* PtYSr<sub>2</sub>O<sub>6</sub> (No. 14): r2SCAN magnetisation 0.085 T, spin polarisation at Fermi level -98 %
* NpGaRb<sub>2</sub>Cl<sub>6</sub> (No. 2): r2SCAN+rVV10 magnetisation 0.14 T
* RhYBa<sub>2</sub>O<sub>6</sub> (No. 225): r2SCAN magnetisation 0.16 T, spin polarisation at Fermi level -100 %
* Ce<sub>4</sub>NaN<sub>5</sub> (No. 12): r2SCAN magnetisation 0.13 T, spin polarisation at Fermi level 91 %
* ReTl<sub>3</sub>ClF<sub>6</sub> (No. 127): r2SCAN magnetisation 0.16 T
* USrS<sub>3</sub> (No. 62): r2SCAN magnetisation 0.19 T
* La4Ni3O10 (Cmce): r2SCAN+U magnetisation 0.22 T, spin polarisation at Fermi level 100 %
* PuBr<sub>2</sub> (No. 186): r2SCAN+rVV10 magnetisation 0.76 T, spin polarisation at Fermi level 100 %
* Ni<sub>4</sub>V<sub>3</sub>P<sub>4</sub> (No. 6): r2SCAN magnetisation 0.26 T, spin polarisation at Fermi level 48 %
* Cd<sub>2</sub>CuCs<sub>3</sub>Cl<sub>9</sub> (No. 164): r2SCAN+rVV10 magnetisation 0.029 T, spin polarisation at Fermi level -100 %
* Pu<sub>2</sub>KCl<sub>6</sub> (No. 162): r2SCAN+U magnetisation 0.42 T
* Fe<sub>2</sub>P<sub>5</sub>O<sub>15</sub> (No. 7): r2SCAN+U magnetisation 0.043 T
* Zn<sub>3</sub>Pd<sub>2</sub>Hf (No. 99): r2SCAN magnetisation 0.060 T, spin polarisation at Fermi level 0.0 %
* AlFe<sub>5</sub> (No. 65): r2SCAN magnetisation 2.06 T, spin polarisation at Fermi level -50 %
* half-Heusler FeTiSb: r2SCAN magnetisation 0.21 T, spin polarisation at Fermi level -84 %
* Ni9Ga2Ge (P4/mmm): r2SCAN magnetisation 0.20 T, spin polarisation at Fermi level -68 %
* GaMnCuTe<sub>4</sub> (No. 91): r2SCAN+rVV10 magnetisation 0.20 T, spin polarisation at Fermi level 41 %
* Fe<sub>5</sub>Ge<sub>2</sub> (No. 185): r2SCAN magnetisation 1.68 T, spin polarisation at Fermi level -59 %
* CuLa<sub>2</sub>Si (No. 11): r2SCAN magnetisation 0.031 T, spin polarisation at Fermi level -29 %
* PtNi<sub>2</sub>Ti<sub>3</sub> (No. 10): r2SCAN magnetisation 0.24 T, spin polarisation at Fermi level 19 %
* AlNi<sub>14</sub>Ge (No. 123): r2SCAN magnetisation 0.54 T, spin polarisation at Fermi level -75 %
* NpAg<sub>2</sub>BaBr<sub>8</sub> (No. 2): r2SCAN+rVV10 magnetisation 0.090 T
* Cu<sub>4</sub>O<sub>9</sub>P<sub>2</sub> (No. 62): r2SCAN+U magnetisation 0.068 T
* NiSc<sub>2</sub>Si<sub>2</sub> (No. 12): r2SCAN magnetisation 0.093 T, spin polarisation at Fermi level 28 %
* C<sub>14</sub>H<sub>26</sub>NiO<sub>6</sub> (No. 2): r2SCAN+rVV10 magnetisation 0.061 T
* FeBa<sub>2</sub>As<sub>2</sub>O<sub>6</sub> (No. 12): r2SCAN+U magnetisation 0.23 T
* VNa<sub>3</sub>K<sub>3</sub>Br<sub>8</sub> (No. 166): r2SCAN+U+rVV10 magnetisation 0.076 T
* V<sub>3</sub>O<sub>4</sub>F<sub>2</sub> (No. 2): r2SCAN+U magnetisation 0.61 T
* L12 TaCo3 (Pm-3m): r2SCAN magnetisation 0.45 T, spin polarisation at Fermi level -92 %
* Pu<sub>3</sub>LaK<sub>2</sub>O<sub>12</sub> (No. 12): r2SCAN+U magnetisation 0.12 T
* Ag<sub>3</sub>RuY<sub>10</sub> (No. 194): r2SCAN magnetisation 0.020 T, spin polarisation at Fermi level -7 %
* MnFr<sub>3</sub>Cl<sub>5</sub> (No. 140): r2SCAN+U+rVV10 magnetisation 0.18 T